Calculated properties

MgSiO3 (space group C2/m)
functional: rigid-ion Morse (force field)
lowest optical phonon at the zone centre (negative if imaginary): -166.5 cm⁻¹

HfWC (space group P3m1)
functional: PBEsol
lowest optical phonon at the zone centre (negative if imaginary): 118.9 cm⁻¹

orthorhombic In2N5Sc2Y (space group Immm)
functional: PET-OMAD-S (machine-learned potential)
lowest optical phonon at the zone centre (negative if imaginary): 103.9 cm⁻¹

IrCuAl4 (space group R-3m)
functional: PET-OMAD-S (machine-learned potential)
lowest optical phonon at the zone centre (negative if imaginary): 96.16 cm⁻¹

orthorhombic Al3Cu2Ir (space group Cmmm)
functional: PET-MAD-S 1.6 (machine-learned potential)
lowest optical phonon at the zone centre (negative if imaginary): 13.85 cm⁻¹

NaAlSSe (space group R3m)
functional: PET-OMAD-S (machine-learned potential)
lowest optical phonon at the zone centre (negative if imaginary): 121.9 cm⁻¹

NaCoF4 (space group Cmmm)
functional: PBEsol
lowest optical phonon at the zone centre (negative if imaginary): 44.91 cm⁻¹

monoclinic CoGeNiSi (space group P2_1)
functional: PET-OMat-S (machine-learned potential)
lowest optical phonon at the zone centre (negative if imaginary): 124.6 cm⁻¹

rhombohedral In2SSe (space group R3m)
functional: PET-OMAD-S+D3(BJ) (machine-learned potential)
lowest optical phonon at the zone centre (negative if imaginary): 24.83 cm⁻¹

Ru3NiPt2Al6 (space group Cmmm)
functional: MACE-MPA-0 (machine-learned potential)
lowest optical phonon at the zone centre (negative if imaginary): 65.64 cm⁻¹

orthorhombic MoSi6VW (space group Fmm2)
functional: PET-MAD-S 1.6 (machine-learned potential)
lowest optical phonon at the zone centre (negative if imaginary): 153.6 cm⁻¹

ZnSiN2 (space group P3m1)
functional: PBEsol
lowest optical phonon at the zone centre (negative if imaginary): 162.0 cm⁻¹